Simulation summary

| crystal | system | functional | remark | result |
|---|---|---|---|---|
| amorphous InGaZnO₄ (a-InGaZnO₄) | O atom (bonded to 2 In and 2 Zn; 3.53 Å from the defect) at interstitial H (charge -1; as a hydroxyl; nearest metals Ga at 2.5 Å, In at 2.7 Å, In at 2.9 Å, In at 2.9 Å and Zn at 3.0 Å) | r2SCAN | not checked against measurements; a learned potential made the glass; it may ionize in a larger cell; metals trap two of the electrons, and in HSE06 such forms are almost never as stable as charge +1; includes a lasting rearrangement of the glass; without the cell's charged background, about 0.2 eV higher per unit of positive charge; with the core hole its sign may differ | initial-state chemical shift of the O 1s binding energy from its mean in the defect-free film 0.34 eV; defect-induced initial-state shift in the O 1s binding energy of the same atom -0.02 eV |
| HCl-covered rutile TiO₂(110) (7.8 HCl/nm², initially bare) | surface unit cell of 1.15 nm² | r2SCAN+rVV10 | a rebuilt layer, which a real surface needn't reach; from a provisional projection; sensitive to the slab's thickness | mean ICOHP for Cl-Ti pairs where the added Cl binds to 1 Ti -4.08 eV; mean ICOBI per Cl–Ti bond, added Cl with 1 Ti neighbours 0.82 |
| H-covered InN(0001) surface | reaction SiH4(g) + H* → SiH3* + H2(g) (exchange with a surface group; the molecule's Si atom gives one of its own H atoms to the leaving group, and takes the surface's) at a surface In atom, three-quarters of the surface atoms H-terminated, A = 1.30 nm² per cell | HSE06-D3(BJ)//r2SCAN+rVV10 | not checked against measurements; the saddle covers only part of the step | E_a from the adsorbed state 0.96 eV; transition state energy with respect to the isolated reactants 0.36 eV; E_a,rev (from adsorbed products) 1.03 eV |
| Si(100)-(2×1), with one H on each dimer atom, then modified (added HCl: 3.4 per nm²) | recoil ejection of SiCl3 from the surface, kick along the outward normal to the group SiCl3 as a whole, which has 1 Si-Si bond to the surface and whose Si lies 1.19 Å below the highest atom, 1.18 nm² cell at 0 K | PBEsol on r2SCAN geometries | the same calculation in r2SCAN missed its lab check on differences between elements' cohesive energies | ΔE for removal of neutral SiCl₃ to infinity (all atoms frozen) 3.01 eV |
| gas-phase reaction BMe2(NMe2) → BHMe2 + MeN=CH2 | - | transition-state theory on ωB97M-V//PBE0-D3(BJ) | not checked against measurements | base-10 logarithm of the high-pressure limiting rate constant (in s⁻¹) at 200 °C -14.5; base-10 logarithm of the high-pressure limiting rate constant (in s⁻¹) at 300 °C -9.6; base-10 logarithm of the high-pressure limiting rate constant (in s⁻¹) at 400 °C -6.2 |
| clean Ru(0001) | reaction Ru(EtCp)2 → C14H17Ru* + H* (by C-H scission; Ru(EtCp)2 = bis(ethylcyclopentadienyl)ruthenium) at a full inhibitor layer of benzotriazole (bound by benzotriazole → C6H5N3*; 1.9 per nm²), less one molecule per cell,, 1.57 nm² surface unit cell, gas-phase pressure of 10 Pa | transition-state theory on rev-vdW-DF2//r2SCAN+rVV10 | not checked against measurements; with estimated vibrations | log10 of the site-normalised net rate (s⁻¹) at 150 °C, parallel reactions not considered 4.2; log10 of the site-normalised net rate (s⁻¹) at 250 °C, parallel reactions not considered 4.1; log10 of the site-normalised net rate (s⁻¹) at 350 °C, parallel reactions not considered 4.1 |
| ligand-exchange pathway from CuI + AlH₃ to CuH + AlH₂I in the gas phase | - | collision-limit rate theory on ωB97M-V//ωB97X-D3(BJ) | not checked against measurements; no saddle was found, and the real rate may be far lower; the pair may be trapped as a complex | upper bound on log10(k_∞/cm³ molecule⁻¹ s⁻¹) at 100 °C -11.0; upper bound on log10(k_∞/cm³ molecule⁻¹ s⁻¹) at 200 °C -10.6; upper bound on log10(k_∞/cm³ molecule⁻¹ s⁻¹) at 300 °C -10.3; upper bound on log10(k_∞/cm³ molecule⁻¹ s⁻¹) at 400 °C -10.1 |
| electron-impact ion-pair formation from gas-phase GaCl(OH) yielding GaCl⁺ and OH⁻ | - | B2GP-PLYP-D3(BJ)//ωB97X-D3(BJ) | not checked against measurements | 0 K thermochemical limit for the reaction 10.18 eV |